Ga7AlAs8 [F-43m], interstitial Zn, an ordered alloy / r²SCAN with HSE06 band edges (remark: a lower state may be missing) / ZPL for capture of a valence-band hole (initial charge state +1) 0.96 eV / structural relaxation energy after a defect of charge +1 captures a hole 0.50 eV / spectral width of the emission at T = 300 K (h⁺ capture, initial q = +1) 0.38 eV